formula & space group & case & method & average carrier speed at the Fermi level [×10⁵ m/s] \\
\hline
Sn2Ta & No. 70 & r2SCAN-optimized geometry with lattice parameters a < b < c & DFT-r2SCAN & 5.00 \\